Simulation summary

compound & space group & functional & mean atomic volume [Å3/atom] \\
\hline
monoclinic MnSbSe$_{4}$ & #12 & optB86b-vdW & 23.6 \\